Computed values

PBE0-D3(BJ)/SMD//B3LYP-D4 run on aqueous oxidation of the SiF-Si back bond at a corner site of an H-capped Si10 cluster modelling silicon (111), by HO2⁻, 3 further explicit waters, etchant at 1 mol/L, multistep oxidation (remark: this method missed its lab check) finished: Gibbs energy of the intermediate relative to the separated reactants (with the bond whole, 25 °C) = 10.6 kJ/mol, Gibbs energy of the second transition state relative to the separated reactants (Si-O forms, Si-Si breaks, O-O breaks and H transfer, 25 °C) = 34.2 kJ/mol
transition-state theory with Eckart tunneling on r2SCAN-D4//ωB97X-D3(BJ) run on gas-phase protolysis MoHCp2F + HF → MoCp2F2 + H2 (remark: the same calculation in ωB97M-V missed its lab check on rates) finished: log10 of the rate constant in cm³ molecule⁻¹ s⁻¹ (100 °C, high-pressure limit) = -35.0, log10 of the rate constant in cm³ molecule⁻¹ s⁻¹ (200 °C, high-pressure limit) = -30.3, log10 of the rate constant in cm³ molecule⁻¹ s⁻¹ (300 °C, high-pressure limit) = -27.1, log10 of the rate constant in cm³ molecule⁻¹ s⁻¹ (400 °C, high-pressure limit) = -24.9
B2GP-PLYP-D3(BJ)//ωB97X-D3(BJ) run on gas-phase ion-pair formation e⁻ + TeMe(NiPr2) → Te(NiPr2)⁺ + CH3⁻ + e⁻ (remark: not checked against measurements; a ground state's spin is unsure) finished: thermochemical threshold energy at 0 K = 9.03 eV
r2SCAN+rVV10 run on unsupported 8-cation-layer (110) slab cleaved from ferroelectric o-ZrO2 (Pca21), polar axis c, with 3 × (O replaced by 2 F) on each face per 37 Å² cell (remark: not checked against measurements; it may have no barrier to the lower form; only metastable) finished: change from the bulk in the spacing between cation layers 1 and 2 (counted from the surface, mean of both faces) = 5.5 %, change from the bulk in the spacing between cation layers 2 and 3 (counted from the surface, mean of both faces) = 2.5 %, change from the bulk in the spacing between cation layers 3 and 4 (counted from the surface, mean of both faces) = 0.5 %, change from the bulk in the spacing between cation layers 4 and 5 (counted from the surface, mean of both faces) = -0.8 %